Simulation summary

initially bare Cu(111), after adsorbing 6.1 Br per nm², 0.66 nm² cell by r²SCAN+rVV10 (remark: from a provisional projection) => mean Br-Cu ICOHP (added Br bonded to 3 Cu, in an hcp hollow) -1.16 eV, mean Br-Cu bond order ICOBI (added Br bonded to 3 Cu, in an hcp hollow) 0.18